Computed values

GaRbH2 in Pnma, orthorhombic
functional: r2SCAN
elastic constant (C44): 13.4 GPa
elastic constant (C55): 13.5 GPa
elastic constant (C66): 11.5 GPa

Gd3TaO7 in P-1
functional: r2SCAN
elastic constant (C24): 3.1 GPa
elastic constant (C25): -3.5 GPa
elastic constant (C26): 18.8 GPa
elastic constant (C34): 23.9 GPa
elastic constant (C35): -10.6 GPa
elastic constant (C36): 8.7 GPa

LaMnGeO5 in P-1
functional: r²SCAN+U
elastic constant (C44): 43.3 GPa
elastic constant (C55): 63.1 GPa
elastic constant (C66): 56.6 GPa
elastic constant (C14): 6.5 GPa
elastic constant (C15): -2.4 GPa
elastic constant (C16): -23.1 GPa

Hf2VAl3 in R-3m
functional: r2SCAN
elastic constant (C11): 254 GPa
elastic constant (C12): 60.7 GPa
elastic constant (C13): 65.6 GPa
elastic constant (C33): 260 GPa
elastic constant (C44): 116 GPa
elastic constant (C14): 7.6 GPa